Computed values

(101) surface of α-cristobalite SiO2 bearing 2.4 trimethylsiloxy and 2.4 OH groups per square nanometer, C atom (in a molecule with no bond to the surface; bonded to 3 H and Hf) of intact adsorbed Hf(MeCp)2Me(OMe), areal coverage of 0.61 per square nanometer by r2SCAN ΔSCF on r2SCAN+rVV10 geometries (remark: its lab check passed, but had no case like this; one of several forms of this termination) -> C 1s core ionization energy (relative to the vacuum level of the surface with no adsorbate, calibrated using one experimental peak) 287.47 eV
monoclinic zirconium oxide, pair made of a vacancy on the oxygen sublattice and a tantalum substitutional on zirconium (VO–TaZr), charge 0, spin 1/2, on the O site with 4 Zr at a mean 2.21 Å, about C1 symmetry, nucleus: Zr with 6 O at 2.08 to 2.22 Å, 3.34 Å from the atom with the most spin by PBEsol on HSE06 geometries -> ∫(ρ↑ − ρ↓) dV over the atom's Voronoi cell 0.064 electrons
monoclinic hafnium dioxide, pair made of a tungsten substitutional on hafnium and a lutetium substitutional on hafnium (WHf–LuHf), charge 0, spin 1/2, about C1 symmetry, nucleus: O with 1 W at 1.93 Å and 2 Hf at 2.15 to 2.17 Å, 1.93 Å from the atom with the most spin by HSE06 (remark: the sign means little, as η is near 1) -> electric quadrupole interaction constant eQV_zz/h of O-17 -2.58 MHz, EFG asymmetry parameter η 0.92
amorphous InGaZnO4 quenched at 3 K/ps, O atom (neighbours Ga at 1.92 Å (which has 3 O), In at 2.22 Å (6 O), In at 2.24 Å (5 O), In at 2.24 Å (5 O); 2.85 Å from the defect) at an O vacancy holding one H (charge 0; as H on metal; the missing O was bonded to 3 Ga; nearest metals Ga at 1.7 Å, Ga at 1.9 Å, Ga at 2.2 Å, Ga at 3.0 Å and Zn at 3.4 Å) by LAK on r2SCAN geometries (remark: not checked against measurements; a learned potential made the glass; this form is never the stable one in HSE06) -> Fermi contact coupling A_iso of ¹⁷O -37.5 MHz, ¹⁷O HFC tensor principal value of least magnitude -28.6 MHz, ¹⁷O HFC tensor principal value of intermediate magnitude -28.8 MHz, ¹⁷O HFC tensor principal value of greatest magnitude -55.2 MHz